First-principles data

r²SCAN ΔSCF predicts that the (Ga_Zn–Mg_Zn) defect complex in monoclinic IGZO (InGaZnO4) (space group No. 10) (Ga and Zn ordered in rows, charge +1, atom: Ga with 5 O at 1.86 to 2.25 Å, part of the defect) (remark: such values missed their lab check, which had only other elements) has a ΔE_B(Ga 2p) relative to the perfect crystal of 0.63 eV, an initial-state contribution to the Ga 2p core-level shift relative to the perfect crystal of 0.61 eV and a final-state relaxation contribution to the Ga 2p BE shift from the perfect-lattice value of 0.02 eV.